DFT results

At the transition-state theory on optB88-vdW//r²SCAN+rVV10 (no better than guessing on published processes) level, the initial uptake of (ethylcyclopentadienyl)(pyrrolyl)ruthenium after the inhibitor bis(dimethylamino)dimethylsilane (100 Pa; a layer with a one-molecule gap in each cell wherever it stays, which leaves SiOCH with none) on bare Ru(0001) versus methylated amorphous SiO2 (a model of SiOCH), with 2.8 Si-CH3 and 1.4 OH per nm² (precursor at 10 Pa) (remark: r2SCAN+rVV10 missed its lab check on sticking probabilities; first steps on ideal surfaces, not a film's selectivity; one patch of a glass that a learned potential made; the limits are for a further step that takes 1 s or no time; the slab may have a lower form; this approach missed its lab check on selectivity; uptake on Ru(0001) is rough) shows a lower limit of log10 of the uptake rate on Ru(0001) over that on SiOCH (250 °C) of 5.0 and a upper limit of log10 of the uptake rate on Ru(0001) over that on SiOCH (250 °C) of 8.2.